Formula	Case	Method	Remark	Longitudinal wave velocity along the c axis at constant electric displacement [km s⁻¹]
indium-doped wurtzite AlN (33.3% of cation sites)	(0001) film at -2% biaxial strain, one quasi-random Al32In16N48 cell	LDA	not checked against measurements	8.71
B4-type GaN with 41.7% of its cation sites occupied by Sc, columnar dopant ordering along the c axis	stress-free, Ga28Sc20N48 cell	r2SCAN	not checked against measurements	7.11
lanthanum-doped wurtzite AlN (16.7% of cation sites)	stress-free, one quasi-random Al40La8N48 cell	LDA	-	8.58
AlN (wurtzite)	(0001) film at +2% biaxial strain	PBEsol	not checked against measurements	10.34